Computed values

Q: What does DFT-r2SCAN give for Cd<sub>4</sub>SSe<sub>2</sub>Te in P3m1, #156?
A: The cell parameter a is 4.368 angstrom, the unit-cell edge length c is 14.27 angstrom, the theoretical density is 5.406 g/cm³ and the average nearest-neighbor distance is 2.640 angstrom.

Q: What does DFT-r2SCAN give for GeSi<sub>3</sub> in Pmma, #51?
A: The cell parameter a is 3.886 angstrom, the b is 3.888 angstrom, the unit-cell edge length c is 10.97 angstrom, the theoretical density is 3.144 g/cm³, the average nearest-neighbor distance is 2.370 angstrom and the minimum first-shell distance around Si is 2.362 angstrom.

Q: What does DFT-r2SCAN give for Ca<sub>2</sub>Sn<sub>3</sub>O<sub>8</sub> in C2/m, #12 (-1% uniaxial strain parallel to [010])?
A: The cell parameter a is 11.38 angstrom, the b is 6.286 angstrom, the unit-cell edge length c is 5.356 angstrom, the theoretical density is 5.222 g/cm³, the average nearest-neighbor distance is 2.098 angstrom and the minimum first-shell distance around Sn is 2.035 angstrom.

Q: What does r²SCAN+D3(BJ) give for BiSbSTeSe in Cm (+1% biaxial strain in the (100) plane)?
A: The cell parameter a is 19.82 angstrom, the b is 4.157 angstrom, the unit-cell edge length c is 7.243 angstrom, the theoretical density is 6.367 g/cm³, the average nearest-neighbor distance is 2.800 angstrom and the minimum first-shell distance around Se is 2.679 angstrom.